Computed values

Formula	Space group	Case	Functional	Remark	Total oxygen spin population [electrons]	Total silicon spin population [electrons]	Total zirconium spin population [electrons]
quartz (silicon(IV) oxide)	P3$_2$21, No. 154	vacancy-Zr pair (V$_{O}$–Zr$_{Si}$), charge state +1, total spin 1/2, approximate point group C1	DD-PBE0 on HSE06 geometries	this charge is never the stable one	0.25	0.47	0.28